Calculated properties

- zinc-blende GaAs in #216, Be–Ga defect pair (Be_Ga–Ga_As), charge state -1: r2SCAN meta-GGA (remark: such values missed their lab check; one k-point can split like atoms by about 0.3 eV) initial-state As 3d core-level shift (CLS) in binding energy vs. pristine bulk, mean over 3 atoms 2.9 Å from the defect centre -0.31 eV, initial-state As 3d core-level shift (CLS) in binding energy vs. pristine bulk, mean over 3 atoms 4.3 Å from the defect centre -0.31 eV, initial-state As 3d core-level shift (CLS) in binding energy vs. pristine bulk, mean over 2 atoms 5.1 Å from the defect centre -0.23 eV, initial-state As 3d core-level shift ΔE_B with respect to the perfect crystal for the atom at 5.2 Å from the defect centre -0.25 eV